Calculated properties

## cubic Si4GeC3 [P-43m]
SCAN results
atomic volume: 12.6 A^3/atom

## KO4Cl, (001) slab, film thickness ~7 Å
HSE06@PBE results
calculated electronic band gap: 7.42 eV

## MnP-type PtSi(010) surface, 9.0 Å thick film
PBE results
remark: doubtful: it includes the strain energy of another functional's geometry
surface formation energy: 1.43 J m⁻²

## rhombohedral ordered ScIn0.5Ga0.5O3 [R3], Zn_{Ga}, on 1 of 4 sublattice sites
LDA results
remark: doubtful: it includes the strain energy of another functional's geometry
substitutional energy: 3.08 eV